Calculated properties

| Crystal | Symmetry | Case | Method | Remark | Result |
|---|---|---|---|---|---|
| the gas-phase dissociative electron attachment e⁻ + AsH2(NMe2) → AsH(NMe2)⁻ + H | - | - | B2GP-PLYP-D3(BJ)//ωB97X-D3(BJ) | not checked against measurements | 0 K thermochemical limit for the reaction 1.91 eV |
| D019 Ir₃Mo | - | (10-11) single crystal, in-plane transport perpendicular to [-12-10], fully diffuse surface scattering (p = 0) | r2SCAN + a Boltzmann size-effect model | not checked against measurements; its bulk resistivity comes from a calculation that missed its lab check | ρ(295 K) of a square wire, w = h = 5 nm 36.1 μΩ·cm; ρ(295 K) of a square wire, w = h = 10 nm 25.0 μΩ·cm; ρ(295 K) of a square wire, w = h = 20 nm 19.6 μΩ·cm |
| baddeleyite-type HfO₂ | - | Al_Hf, q = +1 | DFT (PBEsol) | rough, as a distortion around the defect is nearly unstable | bond-stretching force constant k between Al and its 7th closest O atom 0.8 eV/Å² |
| gas-phase dissociative electron attachment e⁻ + TaCl4(NMe2) → TaCl3(NMe2)⁻ + Cl | - | - | ωB97M-V//ωB97X-D3(BJ) | not checked against measurements; a ground state's spin is unsure; spin-contaminated | 0 K thermochemical limit for the reaction 2.58 eV |
| W (110), bare | - | tetrakis(dimethylamido)molybdenum adsorbed on a full inhibitor layer of acetic acid (bound by AcOH → C2H3O2* + ½ H2; 7.4 per nm²), less one molecule per cell,, lateral cell area: 1.48 nm² | r2SCAN+rVV10 | - | interatomic distance of the closest molecule–inhibitor hydrogen–hydrogen pair 2.34 Å; height of the precursor Mo atom above the topmost heavy atom of the undisturbed layer 4.7 Å; net molecular charge in the adsorbed state (Bader partitioning) 0.02 e |
| Si | - | Zn_Si–C_Si complex, net magnetization 2 μB (q = 0), 1 μB (q = -1) | HSE06 hybrid DFT | the spin is unsure; such values missed their lab check | full width at half maximum of the emission band at 0 K for electron capture at charge 0 0.15 eV; free-to-bound emission linewidth at 0 K (hole capture in charge state -1) 0.13 eV |
| bare RuAl(110) surface | - | surface Ru atom (bonded to H, 6 Al and 4 Ru, and to C of the adsorbate; level with the adsorbate-free surface's top heavy atom; one of 2 alike) beside intact adsorbed CoCp2, adsorbate coverage of 1.00 per nm² | RPBE ΔSCF on r2SCAN+rVV10 geometries | its lab check passed, but had no case like this; partly dissociated, with a bond stretched by over 18%; at best metastable, as a reacted form is lower | Ru 3d5/2 binding energy shift relative to the substrate peak 0.28 eV |
| GaInO₄Zn | R3m | vacant O lattice site, 1 × 10²⁰ cm⁻³ defects of charge +2 on oxygen sites surrounded by 1 Zn and 3 In, ordered structural model, phonon scattering by carriers ignored, mean over crystal directions | PBEsol (partly with r2SCAN force constants) + T-matrix and Boltzmann transport | the same calculation in r2SCAN missed its lab check on dopants that give free carriers; the defect's scattering is probably a little low; the real, disordered material conducts heat much less well; probably a little high, from the phonon mesh; a lower structure may have been missed; this charge state may not be the stable one | lattice thermal conductivity reduction at room temperature 19 %; added lattice thermal resistivity Δ(1/κ_L) at room temperature 9.8 m K/kW |
| B_Si in TiSi(210) (Si/Ti-terminated, site depth 0.7 Å) | - | axes b < c < a | BEEF-vdW on rescaled rev-vdW-DF2 geometries | the same calculation in rev-vdW-DF2 missed its lab check on pure metals | reaction energy of B-for-Si substitution by BH₃ gas, with 3/2 H₂(g) and solid Si as by-products 0.12 eV; segregation energy E_seg with respect to the same type of site at a depth of 5.0 Å (negative if this site is favoured) 0.51 eV |
| 0.25 ML O(hcp)/Ru(0001)-(2×2) | - | surface Ru atom (bonded to 9 Ru, and to F of the adsorbate; 1.2 Å below the adsorbate-free surface's top heavy atom) beside intact adsorbed ClF3, adsorbate coverage of 0.99 per nm² | r2SCAN on r2SCAN+rVV10 geometries | partly dissociated, with a bond stretched by over 18%; at best metastable, as a reacted form is lower | initial-state Bader charge of Ru (no core hole) 0.24 e; Bader charge of Ru with the core hole (hole charge included) -0.07 e |
| gaseous SiHI2⁻ | - | singlet, anion of: diiodosilyl radical | ωB97X-D3(BJ) | - | r(Si-H) 1.520 Å; center–ligand internuclear distance R(Si–I) 2.586 Å; H-Si-I bond angle 92 deg; angle between two Si–I bonds 99 deg |
| the reaction CH3CH2C* → CH3CHC* + H* on Al-terminated Al3Ti(110) | - | - | RPBE//rev-vdW-DF2 | not checked against measurements | surface reaction energy ΔE, each adsorbate in its own cell 0.49 eV |
| amorphous In-Ga-Zn-O (In:Ga:Zn = 1:3:2) | - | In atom (neighbours O at 2.05, 2.09, 2.10 and 2.16 Å; nearest metal Ga at 3.17 Å; 2.1 Å from the defect) at an O vacancy (charge +2; the missing O was bonded to 2 In, 1 Ga and 1 Zn; nearest metals In at 2.1 Å, Ga at 2.2 Å, Zn at 2.5 Å, Zn at 3.6 Å and In at 3.6 Å) | r2SCAN meta-GGA | not checked against measurements; a learned potential made the glass; without the cell's charged background, about 0.2 eV higher per unit of positive charge; with the core hole its sign may differ | initial-state chemical shift of the In 1s binding energy from its mean in the defect-free film 0.40 eV; ΔE_B(In 1s, initial state) with respect to the same site in the defect-free cell 0.51 eV |
| InSb | - | Bᵢ, best-case growth conditions for incorporation, μ_B = 0 eV with the elemental standard state as zero | r2SCAN+rVV10 with HSE06 band edges | an unsure finite-size correction; a lower state may be missing; the defect may not keep this charge in a larger cell; not checked against measurements | formation energy in the +3 charge state with the Fermi level at the valence band maximum 4.17 eV; formation energy in the +2 charge state with the Fermi level at the valence band maximum 3.72 eV |
| the gas-phase dissociation ScCp⁻ → Sc + Cp⁻ | - | - | ωB97M-V//ωB97X-D3(BJ) | not checked against measurements | energy change on dissociation at 0 K 2.30 eV |
| the reaction chain-C6* → CCCC* + C2* on Ni/Si-terminated NiSi(111) | - | chain-C6: a chain of bare carbon atoms | harmonic transition-state theory on optB88-vdW//rev-vdW-DF2 | the same calculation in rev-vdW-DF2 missed its lab check on barriers; the surface itself rearranges; the saddle has no imaginary mode on a rigid slab; the barrier may be too low, as DFT didn't follow the whole path | log10(k_f/s⁻¹) at 200 °C -0.5; log10(k_f/s⁻¹) at 300 °C 2.0; log10(k_f/s⁻¹) at 400 °C 3.7 |
| sapphire (Al₂O₃) | - | As_Al, net charge +2 per defect, number density 1 x 10^20/cm^3, scattering by free charge carriers excluded | PBEsol (partly with r2SCAN force constants) + T-matrix and Boltzmann transport | the same calculation in r2SCAN missed its lab check on dopants that give free carriers; the defect's scattering is probably a little low | average phonon-defect scattering rate at 2 THz due to force-constant changes only 0.11 ns⁻¹; average phonon-defect scattering rate at 3 THz due to force-constant changes only 0.59 ns⁻¹; average phonon-defect scattering rate at 4 THz due to force-constant changes only 2.1 ns⁻¹; average phonon-defect scattering rate at 6 THz due to force-constant changes only 22 ns⁻¹; average phonon-defect scattering rate at 8 THz due to force-constant changes only 65 ns⁻¹; average phonon-defect scattering rate at 12 THz due to force-constant changes only 120 ns⁻¹ |
| wurtzite Al₀.₇₅Sc₀.₂₅N doped with Ti (12.5% of cation sites), charge-compensated by cation vacancies (4.17% of cation sites) | - | σ = 0, Al₂₈Sc₁₂Ti₆N₄₈ SQS (one configuration), homogeneous P reversal, wurtzite → h-BN-like → inverted wurtzite | HSE06 on r2SCAN+rVV10 geometries | - | calculated band gap E_g (at the transition state) 2.79 eV |
| gaseous Sr(allyl)⁻ | - | anion of: (allyl)strontium | ωB97M-V//ωB97X-D3(BJ) | - | spin multiplicity of the ground state 1 |
| sublimation In3(C2H6Sb)3(Me)6(s) → In3(C2H6Sb)3(Me)6(g) (C2H6Sb has SMILES [CH3][Sb-][CH3]) | - | crystal of discrete molecules packed in P21/c, 4 f.u. in the primitive cell | r2SCAN-D4//rev-vdW-DF2 | the same calculation in rev-vdW-DF2 missed its lab check on differences between like compounds | electronic energy change on sublimation (no vibrational terms) 145.8 kJ mol⁻¹; ΔH_sub(298 K) 141.7 kJ mol⁻¹; D4 term of the sublimation energy excluding zero-point and thermal effects 97.5 kJ mol⁻¹ |
| Mo–ligand bond scission in Mo(CH₃C(O)CC(CH₃)O)(acac)* yielding Mo(acac)* + CH₃C(O)CC(CH₃)O* on Mo(110) | - | acac: acetylacetonate | optB88-vdW//rev-vdW-DF2 | this method puts whole depositions too far uphill | surface reaction energy ΔE, each adsorbate in its own cell 0.27 eV |
| the gas-phase ion-pair formation e⁻ + AlOF → AlF⁺ + O⁻ + e⁻ | - | - | r2SCAN-D4//ωB97X-D3(BJ) | not checked against measurements | 0 K thermochemical limit for the reaction 12.26 eV |
| bcc Mo(001) / Al-terminated θ-CuAl2(001) junction | - | sequence from the lowest layer up, 4:1 near-coincidence of surface cells, strains within 2.5%, 45° rotation between one crystal's close-packed rows and the next's | RPBE | the same calculation in r2SCAN missed its lab check; an idealized interface | work of adhesion between bottom Mo and top CuAl₂ 3.86 J/m^2 |
| SiO₂/Si(110) | - | Si atom (bonded to 4 O at 1.61 to 1.63 Å; 5.5 Å into the amorphous SiO2 from the interface) in a stack | HSE06 hybrid DFT | one small model of the interface | IAO-derived net atomic charge q(Si) in the ground state 1.83 e |
| the reaction cyclo[CCH2CH2CHCHCH2CHCH]* → cyclo[CCCH2CH2CHCHCH2CH]* + H* on Rh(211) | - | - | rev-vdW-DF2 | this method missed its lab check | intrinsic activation energy of the surface step, from the adsorbed reactant 0.60 eV |
| gaseous CuCp(py) | - | name: (cyclopentadienyl)(pyridine)copper | ωB97M-V//ωB97X-D3(BJ) | - | C 2p character of the excess-electron orbital in the relaxed anion 69 %; N 2p character of the excess-electron orbital in the relaxed anion 26 %; root-mean-square radius of the excess electron's orbital at the optimized anion geometry 2.1 Å |
| PH₂ on tetragonal MoSi₂(112) with Si termination | - | - | RPBE//rev-vdW-DF2 | the same calculation in rev-vdW-DF2 missed its lab check | formation energy relative to PH₃(g) and H₂(g) -0.62 eV |
| Mg-Hf co-doped wurtzite GaN with 16.7% Mg and 16.7% Hf on the cation sites | - | zero pressure, one Ga₃₂Mg₈Hf₈N₄₈ SQS | HSE06 hybrid DFT | not checked against measurements | thickness-extensional coupling factor squared, k_t² 9.0 % |
| the gas-phase dissociative electron attachment e⁻ + CoHCl → CoH + Cl⁻ | - | - | r2SCAN-D4//ωB97X-D3(BJ) | not checked against measurements | 0 K thermochemical limit for the reaction 0.39 eV |
| wurtzite Al₀.₆₇Sc₀.₃₃N(0001) film sandwiched between Rh-terminated RhAl(001) electrodes under short-circuit conditions | - | 8 cation planes thick, ordered alloy with zigzag chains of the rarer cation, CsCl-type RhAl strained to fit the film, abrupt single-domain model, at the interface that the polarization points away from | r2SCAN+rVV10 | not checked against measurements; the electrode is strained by up to 5.3% | areal density of N(film)–Rh(electrode) contacts 12.1 per nm²; length of the shortest contact between nitrogen in the film and rhodium in the electrode 2.03 Å; average N(film)–Rh(electrode) contact distance 2.16 Å; areal density of Sc(film)–Rh(electrode) contacts 13.3 per nm²; length of the shortest contact between scandium in the film and rhodium in the electrode 2.69 Å; average Sc(film)–Rh(electrode) contact distance 3.18 Å |
| reaction IrOBr₃(g) → IrBr₃(g) + O(g) | - | - | CCSD(T)//ωB97X-D3(BJ) | not checked against measurements; some of this molecule's thresholds have a large triples correction | bond cleavage energy at 0 K 4.11 eV |
| bare TiN(100) surface | - | RuO4 adsorbed on a full inhibitor layer of 3-hexyne (bound by hexyne → C6H9* + ½ H2; 2.8 per nm²), lateral cell area: 1.78 nm² | transition-state theory on optB88-vdW//r2SCAN+rVV10 | not checked against measurements; its electronic state is in doubt; with estimated vibrations | Arrhenius E_a for molecular desorption at 250 °C 4.07 eV; log10 of the first-order rate constant for molecular desorption in s⁻¹ at 150 °C -30.8; log10 of the first-order rate constant for molecular desorption in s⁻¹ at 250 °C -21.5; log10 of the first-order rate constant for molecular desorption in s⁻¹ at 350 °C -15.2 |